Calculated properties

1. SrPb3 in R-3m: DFT-r2SCAN N(E_F) divided by the mean N(E) on the fuller side 0.83, avg. density of states g(E) (fuller side) 0.53 per eV per atom